First-principles data

Within r2SCAN, from the optical spectrum, MgZn2-type LuRe2 is found to have a free-carrier plasma energy of 4.23 eV.
Ti4MoC5 [R-3m] (element: Mo) was studied in r2SCAN, harmonic, where its minimum optical phonon frequency at q = 0 (r2SCAN, imaginary given as negative) equals 107 cm-1, its highest Γ-point phonon frequency without LO-TO splitting (r2SCAN) equals 723 cm-1, its minimum r2SCAN phonon frequency at cell-doubling zone-boundary points (negative if imaginary) equals 68 cm-1, its r2SCAN imaginary soft-mode frequency (most negative value, 0 if none) equals 0 cm-1, its phonon cutoff frequency from r2SCAN equals 738 cm-1 and its mean phonon wavenumber at the r²SCAN level equals 429 cm-1.
Within r2SCAN+rVV10, Si(SeO4)2 [C2/c] is found to have a mass per unit volume of 3.66 g/cm^3, an energy relative to competing phases of 178 meV/atom and an energy of cohesion of 4.08 eV/atom.
Within r²SCAN, the (210) face of SrGa2As2 [P2/m] is found to have a γ_surf of 0.48 J/m².